DFT results

With rev-vdW-DF2, we obtain for the reaction ScCp2Cl* → ScCpCl* + (Cp)* on Al/Sc-terminated Al3Sc(111) (remark: DFT didn't follow the whole path) a r(Sc···C) of the scissile bond in the transition structure of 2.44 Å, an absolute value of the transition-state imaginary frequency, frozen slab of 76 cm⁻¹, a q_ads(TS), net Bader charge of -0.34 e and a zero-point energy contribution to the forward activation barrier of -0.05 eV.